We ran ωB97M-V//ωB97X-D3(BJ) on the gas-phase reaction Al(CH3CH(CH3)O)(CH3)2 + HOSiH2OSiH2OH → Al(OSiH2OSiH2OH)(CH3CH(CH3)O)(CH3) + CH4 (second reactant: a molecular model of a pair of neighbouring silanols; surface modeled: silica) (remark: not checked against measurements; the new group bends back onto the metal, which a surface may not allow) and found that its reaction enthalpy at 298 K is -232.6 kJ/mol, its Gibbs energy of reaction at 100 °C and 1 bar is -197.0 kJ/mol, its Gibbs energy of reaction at 200 °C and 1 bar is -187.7 kJ/mol, its Gibbs energy of reaction at 300 °C and 1 bar is -178.4 kJ/mol and its Gibbs energy of reaction at 400 °C and 1 bar is -169.0 kJ/mol.

We ran PBE0-D3(BJ) on the gas-phase reaction SiH3(NsBu2) + HF → SiH2F(NsBu2) + H2 and found that its reaction enthalpy at 298 K is -135.5 kJ/mol and its reaction entropy at 298 K and 1 bar is -33 J/(mol K).

We ran ωB97M-V//ωB97X-D3(BJ) on the gas-phase protolysis Mo(CH2CHCH2)Cp(CO)2 + N2H4 → Mo(CH2CHCH2)(NH2NH)(CO)2 + CpH (remark: this method missed its lab check on transition metals' reaction enthalpies) and found that its reaction enthalpy at 298 K is 140.8 kJ/mol, its Gibbs energy of reaction at 100 °C and 1 bar is 131.7 kJ/mol, its Gibbs energy of reaction at 200 °C and 1 bar is 129.1 kJ/mol, its Gibbs energy of reaction at 300 °C and 1 bar is 126.5 kJ/mol and its Gibbs energy of reaction at 400 °C and 1 bar is 123.8 kJ/mol.

We ran ωB97M-V//PBE0-D3(BJ) on the gas-phase reaction RuOF4 → RuF4 + O (remark: not checked against measurements) and found that its reaction enthalpy at 298 K is 316.7 kJ/mol.

When the exchange reaction ScCl3(g) + SiH2I2(g) → ScCl2I(g) + SiH2ClI(g) is calculated with ωB97M-V//ωB97X-D3(BJ) (remark: not checked against measurements), the reaction enthalpy at 298 K is -2.1 kJ/mol, the Gibbs energy of reaction at 100 °C and 1 bar is -7.0 kJ/mol, the Gibbs energy of reaction at 200 °C and 1 bar is -8.3 kJ/mol, the Gibbs energy of reaction at 300 °C and 1 bar is -9.6 kJ/mol and the Gibbs energy of reaction at 400 °C and 1 bar is -10.8 kJ/mol.

When the gas-phase reaction Al(CH3CH(CH3)O)(C2H5)2 → Al(C2H5)2(CH3) + CH3CHO is calculated with CCSD(T)//PBE0-D3(BJ) (remark: not checked against measurements), the reaction enthalpy at 298 K is 181.5 kJ/mol.

We ran PBE0-D3(BJ)//ωB97X-D3(BJ) on the protolytic elimination of HBr from BBr3 + CH3OH to form BBr2OCH3 in the gas phase and found that its reaction enthalpy at 298 K is -74.7 kJ/mol.

When the gas-phase reaction CH2CHCHCCH2 → CH2CHCCCH2 + H is calculated with RPBE//PBE0-D3(BJ) (remark: not checked against measurements), the reaction enthalpy at 298 K is 327.8 kJ/mol.